* bare monoclinic HfO2(-111), O atom (in C3H9OSi; bonded to Si, and to Hf of the surface) of reacted SiMe3(OH) (split into C3H9OSi (on Hf) and H (on O)), coverage 0.76 per nm²: HSE06 ΔSCF on r2SCAN+rVV10 geometries (remark: its lab check passed, but had no case like this; other products may be lower) O 1s binding energy (referenced to the vacuum level of the adsorbate-free surface, calibrated to one measured line) 535.16 eV, EB(O 1s) − EB(substrate O 1s) -0.32 eV
* α-quartz SiO2(10-10) with 7.6 vicinal silanols per nm², surface O atom (bonded to H and Si, and to Al of the adsorbate; donating an H bond to O; level with the adsorbate-free surface's top heavy atom) beside intact adsorbed AlMe3, surface coverage 0.76 nm⁻²: PBEsol ΔSCF on r2SCAN+rVV10 geometries (remark: its lab check passed, but had no case like this) O 1s binding energy (referenced to the vacuum level of the adsorbate-free surface, calibrated to one measured line) 538.80 eV, EB(O 1s) − EB(substrate O 1s) 0.72 eV
* hydroxylated wurtzite ZnO(10-10), with 3.0 terminal OH, 3.0 bridging OH and 3.0 H2O per nm², O atom (in ClMoO2; bonded to Mo; one of 2 alike) of reacted MoO2Cl2 (split into ClHMoO3 (with OH from the slab, with no bond to the surface) and Cl (on Zn)), coverage 0.75 per nm²: r2SCAN ΔSCF on r2SCAN+rVV10 geometries (remark: its lab check passed, but had no case like this; other products may be lower; less sure, as electrons probably drifted into a level that the hole pulls down) O 1s binding energy (referenced to the vacuum level of the adsorbate-free surface, calibrated to one measured line) 536.11 eV, EB(O 1s) − EB(substrate O 1s) 1.16 eV, final-state term of ΔEB(O 1s) relative to the substrate peak 0.35 eV